transition-state theory on HSE06-D3(BJ)//r2SCAN+rVV10 predicts that the reaction [C2H6N]* + MoCl5 → Cl* + [C2H6N]MoCl4 at a full inhibitor layer of (dimethylamino)trimethylsilane (bound by SiMe3(NMe2) + F* → C2H6N* + SiC3H9F; 2.5 per nm²) on amorphous HfO2 with 6.7 F per nm² (1.19 nm² cell, gas at 10 Pa) (remark: not checked against measurements; an unconfirmed saddle; one patch of a glass that a learned potential made; the slab has a lower form; with estimated vibrations) has a Arrhenius activation energy of the reaction from the adsorbed state (400 °C) of 0.42 eV, a log10 of the rate constant of the reaction from the adsorbed state in s⁻¹ (400 °C) of 8.0 and a log10 of the reaction probability per collision (400 °C) of -0.6.